First-principles data

1. Si dangling bond (backed by two Si and one Ge) with added F near the interface of SiO2 on Si0.75Ge0.25(110) strained to Si, 0.9 Å into the Si0.75Ge0.25 from interface 2: HISS (remark: one site in one model; the site was built around H, so may be tight; a lower structure may be missing; not checked against measurements) detachment energy of fluorine as a free atom, with the charge state staying at 0 5.43 eV, E_bind(F) (relative to the isolated atom, ε_F at the VBM of Si₀.₇₅Ge₀.₂₅, positive if exothermic) 5.40 eV, E_bind(F) (isolated-atom reference, exothermic positive, E_F at midgap of Si₀.₇₅Ge₀.₂₅) 5.43 eV, energy cost of removing the bound F as a free atom with E_F at the conduction band edge of Si₀.₇₅Ge₀.₂₅ 5.43 eV
2. Lu3Cu3Ga8 [Immm], r2SCAN structure, axes a < b < c: HSE06 + Boltzmann transport with a constant mean free path (remark: not checked against measurements) relative resistivity change in a transverse magnetic field (orbital effect, averaged over three axes, B times mean free path of 100 T nm) 4.0 %, relative resistivity change in a transverse magnetic field (orbital effect, averaged over three axes, B times mean free path of 1000 T nm) 77 %, ordinary (orbital) longitudinal magnetoresistance averaged over three axes at a field–mean-free-path product of 100 T nm 1.7 %, ordinary (orbital) longitudinal magnetoresistance averaged over three axes at a field–mean-free-path product of 1000 T nm 27 %
3. hydroxylated tetragonal SrTiO3(001), SrO-ended, with 3.3 OH that bridge two Sr and 3.3 lattice OH per nm², etch step *Sr + *OH + HCl(g) + H2O(g) → *Sr-Cl + H2O(g) + H2O(g) (HCl turning OH into H2O, with H2O as the proton's relay, with its Cl going to Sr), 1.21 nm² cell: HSE06-D3(BJ)//r²SCAN+rVV10 (remark: not checked against measurements; the surface is metastable, as it has a lower form) ΔE_r from isolated reactants to desorbed products -1.25 eV
4. Ruddlesden–Popper (RP) compound Sr₄Ti₃O₁₀, (001) film at -1% biaxial strain, space group Cmce: DFT-LDA (remark: not checked against measurements) strain energy E_strain relative to the zero-stress cell 42.3 meV per formula unit, mean of the two in-plane principal stresses (tension taken as positive) -3.4 GPa
5. gaseous MoOF, name: fluorooxomolybdenum: ωB97M-V//ωB97X-D3(BJ) ΔE_relax (cation, neutral geometry → cation geometry) -0.16 eV, energy change of the anion on relaxation from the neutral geometry -0.04 eV
6. reactant complex of the gas-phase reaction CH3C(O)OH + Si(NH2)(OSiH3)3 → NH3 + Si(OSiH3)3(OC(O)(CH3)), singlet; second reactant: a molecular model of an amino group on oxide; surface modeled: silicon oxynitride: PW6B95-D3(BJ)//ωB97X-D3(BJ) (remark: not checked against measurements) enthalpy relative to the separated reactants at 298 K -44.6 kJ mol⁻¹
7. Pca2_1 Hf₀.₅Zr₀.₅O₂:Si with 3.12% Si on the cation sublattice and 3.12% uncompensated O vacancies on the O sublattice, stress-free, one quasi-random Zr16Hf15SiO62 cell, single domain, axis 1 the long one and 3 along the polarization as counted from fluorite: DFT-LDA (remark: not checked against measurements) elastic stiffness coefficient c44 (Voigt notation) 85 GPa, elastic stiffness coefficient c55 (Voigt notation) 93 GPa, elastic stiffness coefficient c66 (Voigt notation) 113 GPa
8. CuAu-ordered GaAlAs₂, gold on the aluminum site (Au_Al), an ordered alloy: r²SCAN with HSE06 band edges no-phonon line energy for hole trapping by the defect in charge state -2 1.06 eV, d_FC (hole capture, initial charge state -2) 0.10 eV, PL band width W(300 K) for hole capture by the -2 state 0.17 eV
9. theta-Al₂O₃, vacant aluminum site (Va_Al), charge 0, spin 3/2, on the Al site with 4 O at a mean 1.77 Å, about C2 symmetry, nucleus: Al with 6 O at 1.82 to 1.95 Å, part of the defect, 3.58 Å from the atom with the most spin: HSE (remark: the ground state is unsure; the isotropic part lacks core polarization) aluminum-27 A-tensor principal value closest to zero -7.67 MHz, intermediate-magnitude principal value of the ²⁷Al hyperfine tensor -8.57 MHz, largest-magnitude principal component of A(²⁷Al) -8.91 MHz
10. the gas-phase ion-pair formation e⁻ + SeH(SiMe3) → Se(SiMe3)⁺ + H⁻ + e⁻: B2GP-PLYP-D3(BJ)//ωB97X-D3(BJ) (remark: not checked against measurements) thermochemical reaction threshold ΔE(0 K) 11.07 eV
11. amorphous InGaZnO4 of low density (5.24 g/cm³), O atom (bonded to 1 In and 2 Ga; 3.03 Å from the defect) at interstitial H (charge +1; as a hydroxyl; nearest metals Ga at 2.4 Å, Zn at 2.5 Å, Ga at 2.7 Å, Ga at 3.4 Å and Zn at 3.5 Å): r²SCAN (remark: such values missed their lab check; a learned potential made the glass; the sign means little, as η is near 1) ¹⁷O QCC (C_Q) -3.48 MHz, quadrupole asymmetry parameter η 0.95
12. Al adatom on a free-standing InSe monolayer containing a single top-layer Se vacancy: r²SCAN+rVV10 (remark: this method missed its lab check) energy at the penetration transition state, referenced to the free atom -1.04 eV, energy at the through-sheet saddle point with respect to bulk aluminum 2.69 eV, transition-state energy of through-layer migration, adatom on the pristine layer as reference 0.02 eV
13. gas-phase dissociative ionization e⁻ + TeCl(NHMe) → TeCl + NHMe⁺ (rearranged) + 2 e⁻: r²SCAN-D4//ωB97X-D3(BJ) (remark: not checked against measurements) thermochemical reaction threshold ΔE(0 K) 8.22 eV
14. NiSi₂(111)/Pca2_1-HfO₂(111)/NiSi₂(111) junction in short circuit with Si termination of both electrodes, 6 cation planes thick, fluorite-type NiSi2 strained to fit the film, abrupt single-domain model, polarization counted from cubic fluorite: RPBE on r²SCAN+rVV10 geometries (remark: the same calculation in HSE06 missed its lab check; the electrode is strained by up to 6.5%) electron Schottky barrier height with polarization pointing away from the interface 1.17 eV, Φ_n (P pointing toward the interface) 1.60 eV, hole Schottky barrier height with polarization pointing away from the interface 3.42 eV, hole injection barrier at the electrode to which the polarization points 2.98 eV
15. the gas-phase dissociative electron attachment e⁻ + NbOCl3 → NbOCl2 + Cl⁻: r²SCAN-D4//ωB97X-D3(BJ) (remark: not checked against measurements) thermochemical reaction threshold ΔE(0 K) 1.04 eV
16. P42/nmc-phase ZrO₂ with 6.25% Ga and 6.25% Sc cation substitution, compensated by vacancies on 3.12% of the O sites, stress-free, one quasi-random Zr28Ga2Sc2O62 cell: r²SCAN+rVV10 crystal volume per cation-sublattice site 32.99 Å3
17. scission of surface-bound Co(CO)(NO) into surface-bound Co(CO) and NO on the Al/Co termination of CoAl(110): harmonic transition-state theory on RPBE//rev-vdW-DF2 (remark: the saddle has no imaginary mode on a rigid slab) log10 of the forward rate constant in s⁻¹ at 200 °C 7.9, log10 of the forward rate constant in s⁻¹ at 300 °C 8.7, log10 of the forward rate constant in s⁻¹ at 400 °C 9.4, log10 of the reverse rate coefficient in s⁻¹ per surface site at 300 °C, for unit coverages of the reacting species 9.9
18. N dangling bond (backed by three Ga) near the interface of HfO₂ on GaN(0001), 1.3 Å into the GaN from interface 2, the N face, (000-1), of GaN against HfO2: r²SCAN (remark: one site in one model; a metastable level in HSE06; the same calculation in HSE06 failed its lab check on Si and SiC) (0/-1) charge transition level above the VBM of GaN 0.98 eV
19. hydrogen interstitial (H_i) in the vicinity of the interface between HfO₂/SiO₂ and Si₀.₇₅Ge₀.₂₅(001) coherently strained to silicon, 6.6 Å into the Si0.75Ge0.25 from interface 4, the lower (001) face of Si0.75Ge0.25 against SiO2, bonded to 2 Si at charge +1, bonded to 1 Si at charge -1: r²SCAN (remark: one site in one model; a metastable level in HSE06; the same calculation in HSE06 missed its lab check) (+1/0) charge transition level above the VBM of Si₀.₇₅Ge₀.₂₅ 0.37 eV, (0/-1) charge transition level above the VBM of Si₀.₇₅Ge₀.₂₅ 0.24 eV
20. C₂H₄/α-cristobalite SiO₂(101), single-silanol density 4.9 nm⁻², coverage 0.61 per nm², intact: r²SCAN+rVV10 (remark: this method missed its lab check) E_slab+ads − E_slab − E_ads,free -0.34 eV
21. HfSiO4 [I41/amd], vacancy of Hf next to a vacancy of O, charge -3, spin 1/2, about Cs symmetry, nucleus: O with 1 Si at 1.63 Å and 2 Hf at 2.12 to 2.29 Å, 3.31 Å from the atom with the most spin, mean of 2 alike: DD-PBE0 on HSE06 geometries ¹⁷O A_iso -2.83 MHz, ¹⁷O axial hyperfine parameter b with A∥ = a + 2b -1.27 MHz, net unpaired spin inside the atomic Voronoi polyhedron 0.015 electrons
22. polar Pca2₁ phase of HfO₂ with 6.25 cat.% Er and compensating vacancies on 1.56% of O sites, stress-free, one quasi-random Hf30Er2O63 cell: HSE (remark: not checked against measurements; 4f levels left out) calculated E_g (counting any defect levels) 5.01 eV
23. Ge(100)-(2×1), with one H on each dimer atom, etch step (*Ge)2(*GeH)GeH + HF(g) + NH3(g) → (*Ge)2(*GeH)GeF + H2(g) + NH3(g) (HF replacing H, with NH3 as the proton's relay), 1.28 nm² cell: transition-state theory on rev-vdW-DF2//r²SCAN+rVV10 (remark: r2SCAN+rVV10 missed its lab check on barriers) log10(k/s⁻¹) for barrier crossing from the adsorbed state at 25 °C -5.2, log10(k/s⁻¹) for barrier crossing from the adsorbed state at 250 °C 2.6, log10(k/s⁻¹) for barrier crossing from the adsorbed state at 600 °C 6.7
24. gaseous MoOBr3, 10 Pa in 100 Pa of N2: unimolecular rate theory on ωB97M-V//PBE0-D3(BJ) (remark: this method missed its lab check on main-group rates) decadic logarithm of the maximum total rate coefficient for single-step unimolecular decomposition in s⁻¹ at 100 °C -18.2, decadic logarithm of the maximum total rate coefficient for single-step unimolecular decomposition in s⁻¹ at 200 °C -11.5, decadic logarithm of the maximum total rate coefficient for single-step unimolecular decomposition in s⁻¹ at 300 °C -7.2, decadic logarithm of the maximum total rate coefficient for single-step unimolecular decomposition in s⁻¹ at 400 °C -4.4, temperature for an upper-limit total one-step unimolecular decomposition rate of 0.01 s⁻¹ 515 °C
25. amorphous indium zinc oxide with an atomic In:Zn ratio of 1:1, O atom (bonded to 4 Zn at 1.89 to 1.98 Å), defect-free, quenched sample 1: LAK on r²SCAN geometries (remark: such values missed their lab check; a learned potential made the glass) ¹⁷O QCC (C_Q) 1.94 MHz
26. free-standing (101) slab of polar orthorhombic (Pca21) ZrO₂ with 8 cation layers, polar axis c, in-plane lattice relaxed, with areas as cut, with 1 × (OH⁻ added on the positive face and H⁺ added on the negative face) per 37 Å² cell: r²SCAN+rVV10 (remark: not checked against measurements; sensitive to the arrangement of H; the k-mesh can miss a band edge) E_ea relative to the bulk conduction-band edge (positively polarised face) 1.81 eV, electron affinity of the P− face measured from the bulk E_C 1.89 eV
27. amorphous indium zinc oxide with an atomic In:Zn ratio of 1:3, Zn atom (bonded to 4 O; 2.72 Å from the defect) at an O vacancy (charge 0; the missing O was bonded to 2 In and 2 Zn; nearest metals Zn at 1.6 Å, In at 2.0 Å, Zn at 2.2 Å, In at 2.6 Å and Zn at 2.7 Å): HSE06 on r²SCAN geometries (remark: such values missed their lab check; a learned potential made the glass; it may ionize in a larger cell) ⁶⁷Zn C_Q -23.4 MHz
28. TiAl₃ [No. 139], indium on the aluminum site (In_Al), the lowest of the inequivalent sites, rich limits set by the pure elements or spontaneous vacancies, ignoring other compounds: optB86b-vdW on r²SCAN geometries (remark: not checked against measurements) E_sol(In), Ti-rich, μ_In = E_bulk(In) 0.22 eV, E_sol(In), Al-rich, μ_In = E_bulk(In) 0.76 eV
29. amorphous Ta2O5 with 4.7 OH per nm², carrying the product of O-H* + Ru(dmbd)(CO)3 → O-Ru(CO)3(dmbd·H)*, reaction Ru(CO)3(dmbd·H)* + H2 → RuH(CO)3* + dmbd·H2, 1.27 nm² cell, gas at 10 Pa: transition-state theory on optB88-vdW//r²SCAN+rVV10 (remark: not checked against measurements; a higher saddle may lie on the way; one patch of a glass that a learned potential made; the precursor's own reaction is doubtful; the slab has a lower form) Arrhenius activation energy E_a with the adsorbed state as initial state, T = 250 °C 0.79 eV, log10 of the surface reaction rate constant relative to the adsorbed state, k in s⁻¹, T = 250 °C 3.0, log k_b (base 10, backward reaction, s⁻¹) at 250 °C 6.0, log10 of the reactive sticking coefficient at 250 °C -9.0
30. HfO₂:Gd,Sc (Pbcn, cation fractions 6.25% Gd and 6.25% Sc, compensating V_O on 3.12% of O sites), stress-free, one quasi-random Hf28Gd2Sc2O62 cell: r²SCAN (remark: not checked against measurements) relative energy with respect to the ferroelectric Pca2_1 phase 64.5 meV per formula unit
31. Sn at the Mo(110)/TiN(111) coincidence interface with Ti-terminated TiN, one solute atom per 0.98 nm², matched at 14:13 surface cells, rotated by 0.8°, TiN strained by 0.2% and -2.7%: GGA-PBEsol (remark: the same calculation in r2SCAN missed its lab check; an idealized interface, with no sites tried inside the TiN) Δ(2γ_int) per solute atom in the Rice-Wang model, solute on the TiN fracture surface (negative = embrittling) -0.84 eV
32. amorphous-phase Ga₂O₃, O atom (bonded to 3 Ga; 3.72 Å from the defect) at interstitial H (charge -1; as a hydroxyl; nearest metals Ga at 2.6 Å, Ga at 2.6 Å, Ga at 2.8 Å, Ga at 2.9 Å and Ga at 3.1 Å): r²SCAN (remark: such values missed their lab check; a learned potential made the glass; metals trap two of the electrons, and in HSE06 such forms are almost never as stable as charge +1; includes a lasting rearrangement of the glass) ¹⁷O QCC (C_Q) 6.23 MHz, quadrupole asymmetry parameter η 0.52